DFT results

When H2O adsorbed on a full inhibitor layer of 3-hexyne (bound by hexyne + H* → C6H11*; 2.5 per nm²) on a-HfO2 with an OH site density of 6.7 sites/nm² (surface cell area 1.19 nm²) is calculated with transition-state theory on HSE06-D3(BJ)//r²SCAN+rVV10 (remark: r2SCAN+rVV10 missed its lab check on layers' densities and losses; one patch of a glass that a learned potential made), the Arrhenius activation energy of molecular desorption (250 °C) is 0.78 eV, the log10 of the rate constant of molecular desorption in s⁻¹ (150 °C) is 7.3, the log10 of the rate constant of molecular desorption in s⁻¹ (250 °C) is 9.0, the log10 of the rate constant of molecular desorption in s⁻¹ (350 °C) is 10.2 and the log10 of the rate constant of molecular desorption in s⁻¹ (450 °C) is 11.1.
When GaEt3 adsorbed on Si0.5Ge0.5(100)-(2×1), with one H on each dimer atom (undissociated, 0.82 molecules/nm²) is calculated with r²SCAN+rVV10 (remark: one random arrangement of the alloy), the deformation energy of the surface is 0.03 eV, the deformation energy of the adsorbate is 0.06 eV, the interaction energy of the deformed adsorbate and surface is -0.74 eV and the nonlocal dispersion term of the adsorption energy is -0.46 eV.
When a free-standing [100] nanowire (d = 0.55 nm) of Si2Ti in Cmcm (longitudinal transport at 300 K, one 6-atom Ti2Si4 unit per period) is calculated with RPBE on rescaled r²SCAN geometries (remark: not checked against measurements; very sensitive to the Fermi level), the ballistic conductance (Fermi level shifted by -0.2 eV) is 3.68 G₀, the ballistic conductance (Fermi level shifted by -0.1 eV) is 3.23 G₀, the ballistic conductance (Fermi level shifted by +0.1 eV) is 2.19 G₀ and the ballistic conductance (Fermi level shifted by +0.2 eV) is 2.88 G₀.
When one F atom captured by the W monovacancy in NW in Pm-3m is calculated with r²SCAN+rVV10 on rescaled r²SCAN geometries (remark: not checked against measurements; the lowest interstitial has a host atom off its site, which may take a high barrier to reach; in the undisturbed crystal it would dissolve less, bind to vacancies much more strongly and perhaps move faster), the log10 of the vacancies per host atom needed to trap half of the F (100 °C) is -46.0, the log10 of the vacancies per host atom needed to trap half of the F (400 °C) is -25.8 and the log10 of the vacancies per host atom needed to trap half of the F (800 °C) is -16.4.
We ran HSE06 on r²SCAN+rVV10 geometries on Si-doped m-HfO2 (P21/c), 6.25 cat% Si (Hf30Si2O64 SQS supercell, one configuration, matched to the polar phase's (111) plane at -1% biaxial strain, own lowest-energy orientation) (remark: not checked against measurements; the monoclinic phase is strongly distorted) and found that its highest filled level relative to the polar Pca21 film's (aligned at the anions) is -0.10 eV and its lowest empty level relative to the polar Pca21 film's (aligned at the anions) is 0.02 eV.
We ran harmonic transition-state theory on RPBE//rev-vdW-DF2 on AlHF* → AlH* + F* on Mo(110) and found that its log10 of the forward rate constant in s⁻¹ (200 °C) is -0.7, its log10 of the forward rate constant in s⁻¹ (300 °C) is 1.6, its log10 of the forward rate constant in s⁻¹ (400 °C) is 3.3 and its log10 of the backward rate constant in s⁻¹ (300 °C, per site at unit coverages) is 10.5.
We ran r2SCAN on t-phase ZrO2 (space group P42/nmc) with 12.5 cation% Al and 6.25 cation% Mo (0 GPa, Zr26Al4Mo2O64 quasirandom supercell, single configuration) (remark: the same calculation in r2SCAN+rVV10 missed its lab check; the tetragonal cell is distorted, and is tetragonal only on average) and found that its mean static permittivity (at fixed strain) is 30.7, its lowest principal static permittivity (at fixed strain) is 19.3, its middle principal static permittivity (at fixed strain) is 31.8 and its highest principal static permittivity (at fixed strain) is 40.9.
We ran HSE06 on r²SCAN+rVV10 geometries on Al-doped monoclinic Hf0.5Zr0.5O2 (P21/c) with Al on 6.25% of cation sites and charge-compensating vacancies on 1.56% of O sites (Hf15Zr15Al2O63 SQS supercell, one configuration, matched to the polar phase's (111) plane at -1% biaxial strain, own lowest-energy orientation) (remark: not checked against measurements; the monoclinic phase is strongly distorted) and found that its energy relative to the polar Pca21 film is -22.1 meV per formula unit.
We ran r2SCAN on Al on Ga's site with added H near the interface of amorphous SiO2 on amorphous InGaZnO4 (model 2) (within non-crystalline InGaZnO4, 2.3 Å from interface no. 1) (remark: one site in one model; not checked against measurements) and found that its passivation reaction energy (negative if exothermic) exchanging atoms with H2 molecules (Fermi level at mid-gap of amorphous InGaZnO4) is -1.49 eV.
We ran rev-vdW-DF2//r²SCAN+rVV10 on NH2 over fluorinated rutile SnO2(110) bearing F at 4.7 nm⁻² in terminal and 4.7 nm⁻² in bridging sites (undissociated, 0.78 molecules/nm²) (remark: not checked against measurements; depends on the slab's thickness) and found that its adsorption energy (negative if bound) is -0.80 eV.
When polar o-phase (Pca21) HfO2 containing uncompensated O vacancies at a site concentration of 1.56% (homogeneous switching via polar/spacer layer exchange, stress-free Hf32O63 cell) is calculated with r2SCAN (remark: not checked against measurements; another path to the same state is lower), the switching barrier is 77.1 meV per formula unit.
When the aqueous conversion of [Ga(C3H6NO2)(H2O)4]²⁺ (octahedral, singlet, ligand bound by 1 amine N and 1 carboxyl O) to [Ga(C3H7NO2)(OH)(H2O)4]²⁺ (octahedral, singlet, ligand bound by 1 carboxyl O, protonated at amine N) (balanced by liquid water; ligand, in any protonation state: L-alaninate) is calculated with ωB97M-V/SMD//B3LYP-D4 with no outer waters (remark: not checked against measurements), the standard Gibbs energy change at 25 °C is 4.7 kJ/mol.
We ran HSE06 on r²SCAN geometries on a Zn atom (neighbours O at 1.92, 1.99, 2.07 and 2.21 Å; H at 1.68 Å; nearest metal Zn at 2.77 Å; 1.68 Å from the defect) at interstitial H (charge -1; as H on metal; nearest metals Zn at 1.7 Å, In at 1.7 Å, Zn at 2.5 Å, In at 3.1 Å and In at 3.3 Å) in amorphous In-Ga-Zn oxide (In:Ga:Zn = 5:1:3) (remark: such values missed their lab check; a learned potential made the glass; usually not the lowest form at this charge) and found that its quadrupole coupling C_Q of ⁶⁷Zn is 25.3 MHz and its field-gradient asymmetry η is 0.51.
When the etch step *Al + *OH + HBr(g) → *Al-Br + H2O(g) (HBr turning OH into H2O) on OH/H2O-terminated AlN(0001) (3:1 ratio, all topmost Al sites occupied) (cell area 1.00 nm²) is calculated with r²SCAN+rVV10 (remark: other bonds change too; the polar slab has an unscreened field; the surface is metastable, as it has a lower form), the change in the cell's outward dipole (after the step, with any gaseous product gone, from the surface before the step) is -0.12 e Å.
We ran r²SCAN ΔSCF on HSE06 geometries on a Zn atom (bonded to 2 O at 1.92 to 2.04 Å and 1 In at 2.60 Å; 1.5 Å from the defect's centre; 2.5 Å into the amorphous In3GaZn2O8 from the interface) at an O vacancy (charge 0; 2.8 Å into the amorphous In3GaZn2O8 from the interface) in a stack of amorphous Al2O3 on an amorphous In3GaZn2O8 substrate (remark: atoms' shifts narrowly missed their lab check; one small model of the interface; includes a wider rearrangement of the stack) and found that its core-level Zn 2p binding-energy shift (relative to the mean line inside the amorphous In3GaZn2O8 without the defect) is 0.03 eV.
We ran HSE06-D3(BJ)//r²SCAN+rVV10 on the reaction Mg* + N2H4(g) → Mg(N2H4)* at a top Mg atom (originally bonded to 5 Cl) on MgCl2(10-14) facet (1.56 nm² supercell) (remark: not checked against measurements) and found that its reaction energy of the ligand's uptake is -1.15 eV.
When a surface O atom (bonded to H and 3 Al; 2.6 Å below the surface's top heavy atom; one of 7 alike) of chlorinated α-Al2O3(0001), with 5.1 terminal Cl and 5.1 bridging OH per nm² is calculated with HSE06 ΔSCF on r²SCAN+rVV10 geometries (remark: its lab check passed, but had no case like this), the core-level O 1s binding energy (from the vacuum level, calibrated to one measured line) is 540.55 eV and the core-level O 1s binding-energy shift (relative to the substrate's own line) is 2.47 eV.
We ran PBE0-D3(BJ)//ωB97X-D3(BJ) on the gas-phase dissociation Nb(NtBu)(NEt2)3 → Nb(NtBu)(NEt2)2 + NEt2 (remark: not checked against measurements) and found that its bond dissociation energy at 0 K is 3.47 eV.
When wurtzite Al0.67Sc0.33N in which Ca replaces 12.5% of the cations and 4.17% of the N sites are left vacant for charge compensation (0 GPa, Al26Sc16Ca6N46 quasirandom supercell, single configuration) is calculated with HSE06 (remark: the same calculation in r2SCAN+rVV10 missed its lab check; linear only in small strains), the electromechanical coupling kt² is 30.9 %.
We ran transition-state theory on r²SCAN+rVV10 on the reaction Si-O + NH3 → Si-NH2 + H-O of one molecule with one Si-O bond in Si42C10O64 model of amorphous silicon oxycarbide containing 9 at.% carbon and no hydrogen (a single typical 1.66 Å bond between the attacked Si (bound to 3 O, 1 C) and the leaving O (bound to 2 Si, bond angle 129°)) (remark: not checked against measurements; the glass is a bond-switching model; other bonds change too; may be several orders of magnitude too high; no tunnelling or back reaction) and found that its log10 of the rate per bond in s⁻¹ (in equilibrium with the gas at 1 bar, 25 °C) is -21.5.
When slip by 1/2[1-10] on the (111) plane in Ge in Fd-3m (slip between the closely spaced atomic planes (glide set)) is calculated with r2SCAN (remark: not checked against measurements), the unstable stacking fault energy (also relaxed sideways) is 1661 mJ/m² and the fraction of the slip at the energy's maximum (also relaxed sideways) is 0.25.
We ran r2SCAN on wurtzite Al0.67Sc0.33N with charge-compensating vacancies on 2.08% of cation sites and 2.08% of N sites (0 GPa, one Al31Sc16N47 quasirandom supercell, spatially uniform +P to −P switching through P6_3/mmc) (remark: the same calculation in r2SCAN+rVV10 missed its lab check; real films switch at far lower fields) and found that its intrinsic coercive field from the path's steepest slope (forward) is 11.5 MV/cm and its intrinsic coercive field from the path's steepest slope (backward) is 11.9 MV/cm.
We ran PBEsol + harmonic transition-state theory on rescaled r²SCAN geometries and vibrations on interstitial H diffusion in Cu in Fm-3m (tunneling neglected, 1 bar H2, assuming a dilute solution and no compound formation) (remark: the same calculation in r2SCAN missed its lab check on activation energies) and found that its log10 of the permeability in atoms/(m s) (100 °C) is 9.7, its log10 of the permeability in atoms/(m s) (400 °C) is 14.1 and its log10 of the permeability in atoms/(m s) (800 °C) is 16.1.
When the reaction N-H* + HfCpCl3 → N-Hf(C5H5)Cl2* + HCl (HfCpCl3 = trichloro(cyclopentadienyl)hafnium) at a full inhibitor layer of acetylacetone (enol) (bound by Hacac + NH2* → C5H7O2* + NH3; 3.4 per nm²) on amorphous Si3N4 with 4.3 NH2 and 4.3 NH per nm² (1.16 nm² cell) is calculated with r²SCAN+rVV10 (remark: not checked against measurements; from a constrained structure, not a true saddle; its edge-sharing tetrahedra may be unusually reactive; one patch of a glass that a learned potential made; the slab has a lower form), the transition-state energy (relative to the separated reactants) is 4.97 eV, the activation barrier (from the adsorbed state) is 6.12 eV and the shift of the transition-state energy by the inhibitor (inhibited less uninhibited surface, each at its best site) is 5.62 eV.
We ran optB88-vdW//rev-vdW-DF2 on Co(0001) with adsorbed CF4 (remark: the same calculation in rev-vdW-DF2 missed its lab check on binding energies) and found that its harmonic free energy of adsorption at 10 Pa (200 °C) is 0.83 eV, its harmonic free energy of adsorption at 10 Pa (300 °C) is 1.03 eV and its harmonic free energy of adsorption at 10 Pa (400 °C) is 1.23 eV.
When O_i in a-In-Ga-Zn-O (In:Ga:Zn = 1:3:2) (at a site where it rests at charge 0 as a peroxide ion, with O bonded to Zn at 1.98 Å, Zn at 2.07 Å, and O bonded to Ga at 1.85 Å, Ga at 2.13 Å) is calculated with r2SCAN (remark: a learned potential made the glass; not checked against measurements, and a related check on crystals missed; a single hole may be bound too weakly; one site in one model; includes a lasting rearrangement of the glass), the transition level below conduction band (0/-1) is 1.04 eV, the transition level below conduction band (-1/-2) is 0.90 eV, the transition level above valence band (0/-1) is 0.73 eV and the transition level above valence band (-1/-2) is 0.88 eV.
When an F atom (bonded to Ir of the surface) of adsorbed atomic F on Ir(111) with a quarter monolayer of O adsorbed at fcc hollows in a (2×2) pattern (adsorbed at a surface density of 0.98 × 10¹⁴ per cm²) is calculated with RPBE ΔSCF on r²SCAN+rVV10 geometries (remark: not checked against measurements), the core-level F 1s binding-energy shift (relative to F bonded to H in gaseous HF, after adding the adsorbate-free surface's work function) is -6.88 eV.
When the isolated neutral Ni–Tc diatomic system (for the lowest state found, signed by the polarity of the technetium end) is calculated with scalar-relativistic r²SCAN, the dipole moment (1.3 Å apart) is 2.26 D, the dipole moment (1.4 Å apart) is 2.25 D, the dipole moment (1.5 Å apart) is 2.05 D, the dipole moment (1.6 Å apart) is 1.14 D, the dipole moment (1.8 Å apart) is 0.92 D and the dipole moment (2 Å apart) is 0.80 D.
When Hf-alloyed BaTiO3 perovskite with 7 Hf on the Ti sublattice per 8 formula units (1 SQS cell, unstressed, sp. gr. P4/m, apc ≤ bpc ≤ cpc, monodomain, 0 K, const. strain) is calculated with LDA (remark: not checked against measurements; its symmetry isn't settled), the permittivity between fields of ±1 MV/cm (along c) is 71.6, the polarization induced by 1 MV/cm (along c) is 6.26 μC/cm² and the energy density stored at 1 MV/cm (along c) is 2.76 J/cm³.
When the appearance of H⁺ from gaseous CH2SiH3 under electron impact (co-products: SiH2CH2 + 2 e⁻) (parent molecule: silylmethyl radical) is calculated with ωB97M-V//ωB97X-D3(BJ) (remark: not checked against measurements), the thermochemical threshold energy at 0 K is 15.83 eV.
When CH3CH2CH3* → CH3CH2CH2* + H* on Al/Ni-terminated NiAl(110) is calculated with RPBE//rev-vdW-DF2 (remark: the reactant is unbound in this method, so this means little), the activation barrier from the adsorbed reactant is 1.67 eV.
We ran r²SCAN+rVV10 on a shorted capacitor of wurtzite Al0.67Sc0.33N (0001) between MoO2-ended SrMoO3(001) electrodes (8 cation planes thick, ordered alloy with zigzag chains of the rarer cation, cubic perovskite SrMoO3 strained to fit the film, single domain, polarity named as it started, planes counted from the interface that the polarization points away from) (remark: not checked against measurements; the film didn't stay uniform, so its phase and any polarization are only the starting ones; an electrode reconstructed; an interface reacted) and found that its out-of-plane polar cation-anion offset in cation plane 7 is 0.43 Å and its out-of-plane polar cation-anion offset in cation plane 8 is 0.44 Å.